PBE run on ScPb₂TaO₆ (space group Pmm2, no. 25), under uniaxial strain of -3% in the [100] direction (remark: doubtful) finished: hole mass (harmonic mean over directions) = 0.623 m_e
PBEsol run on lutetium scandate (space group R3m, no. 160), same cell size and shape as InScO₃ (remark: doubtful) finished: hole mass (harmonic mean over directions) = 0.856 m_e
optB88-vdW run on titanium orthosilicate (space group C2, no. 5) (remark: doubtful) finished: hole mass (harmonic mean over directions) = 2.101 m_e
LDA run on NaSbBr4, sheet (remark: doubtful) finished: hole mass (harmonic mean over directions) = 1.964 m_e
RPBE run on zinc-blende InP (space group F-43m), +2.4% biaxial strain in the (001) plane, other dimensions held finished: hole mass (harmonic mean over directions) = 0.097 m_e; vs experiment: unstrained InP (F-43m): hole mass = 0.4 m_e (averaged)
r²SCAN run on Na3SbO4 (space group P-43n), +2% biaxial strain in the (111) plane, other dimensions held finished: hole mass (harmonic mean over directions) = 3.307 m_e
LDA run on LiGaNCl (space group R3m, no. 160) (remark: doubtful) finished: hole mass (harmonic mean over directions) = 0.911 m_e
PBE+D3(BJ) run on HgAl₂SiO₆ (space group P3̄m1, no. 164) (remark: doubtful: the gap is so narrow that the bands may be inverted) finished: hole mass (harmonic mean over directions) = 1.386 m_e
PBEsol run on CsRbClI (space group P4mm, no. 99), ε_biax = -3.6% in the (001) plane, all other strains zero (remark: doubtful) finished: hole mass (harmonic mean over directions) = 1.059 m_e
PBEsol run on Mg2TiGeO6 (space group R3), +3.6% biaxial strain in the (0001) plane finished: hole mass (harmonic mean over directions) = 1.092 m_e, energy relative to the unstrained cell = 30.99 meV/atom, mean in-plane stress, positive in tension = 13.58 GPa
RPBE run on ScInN2 (space group R-3m) finished: hole mass (harmonic mean over directions) = 0.427 m_e
LDA run on Ge₃Si₃N₈ (space group C2, no. 5) (remark: doubtful) finished: hole mass (harmonic mean over directions) = 1.387 m_e